Calculated properties

β-Si3N4 (P63/m), C on Si's site next to Mg on Si's site; hybrid DFT (HSE06) (remark: some electrons of C_Si–Mg_Si(-4) may be the host's own; C_Si–Mg_Si(-4) may not be converged; shallow levels aren't counted); lowest stable charge: -4 e
Pb0.867Hg0.133Te (Fm-3m), random alloy; r²SCAN+rVV10; mixing energy: 15.2 meV/atom; interaction parameter: 0.264 eV per shared site; density: 8.22 g/cm³; volume above Vegard's law: 1.5 %
HfAu4In (C2/m), (20-1) surface, top layer half a plane of Au2In, then HfAu2; DFT (r2SCAN); work function: 4.34 eV
tungsten diselenide (P63/mmc), interstitial P (P_{i}) diffusion, bulk 2H, charge state 0, unpaired electrons: 1; DFT (r2SCAN); migration barrier (within the (0 0 1) plane): 2.02 eV; upper bound on the migration barrier (in all three dimensions): 2.70 eV
Ti5Si2P2 (Cmce), (110) surface, ending in half a plane of TiP over TiP and, on the other side, ending in half a plane of TiP over Si; DFT (r2SCAN); mean surface energy: 2.17 J/m²; mean tensile surface stress averaged over directions: 0.3 N/m
MgCdS2 (P-4m2), (112) surface, ending in MgCdS2 over MgCdS2; DFT (r2SCAN); tensile surface stress averaged over directions: 0.0 N/m
zinc-blende InP (F-43m), Mg on In's site, in the growth that favours it most; r²SCAN+rVV10 with HSE06 band edges; formation energy with Fermi level at valence band top (charge 0): 1.18 eV; formation energy with Fermi level at valence band top (charge -1): 1.23 eV
K4MgW3O12 (P-1), (010) surface, top layer O, then K, from the bulk band edges; DFT (r2SCAN); ionization potential: 6.19 eV
KGdS2 (R-3m), (10-11) surface, top layer half a plane of K, then S; r²SCAN+rVV10; outer atoms move out from slab middle (K): 0.06 Å
Nb3VSn2C2 (P3m1), (10-10) surface, top layer Sn (out of NbVSn), then 2 Nb (out of Nb2Sn) and 2 C; DFT (r2SCAN); work function: 3.75 eV
alpha-zirconium monosilicide (Pnma), (001) surface, top layer ZrSi, then ZrSi; DFT (r2SCAN); work function: 3.54 eV
HoMn2Ge2 (I4/mmm), (101) surface, top layer Ge, then Mn; DFT (r2SCAN); surface energy: 1.40 J/m²
YGa2 (P6/mmm), (0001) surface, top layer Y, then 2 Ga; DFT (r2SCAN); work function: 3.62 eV
cubic diamond (carbon), substitutional Mg impurity next to a substitutional Mg impurity; hybrid DFT (HSE06); binding energy (positive if they attract) (Mg_C(-1) + Mg_C(-1) → Mg_C–Mg_C(-2)): 4.40 eV
β-gallium oxide (C2/m), substitutional F impurity at the O site next to a substitutional C impurity at the O site; DFT (r2SCAN) (remark: C_O–F_O(+5) may not be converged); binding energy (positive if they attract) (C_O(+4) + F_O(+1) → C_O–F_O(+5)): -1.14 eV
KHgCoCl6 (C2); r²SCAN+U+rVV10; energy above hull: 89 meV/atom; density: 3.13 g/cm³; formation energy with spin-orbit coupling: -1.045 eV/atom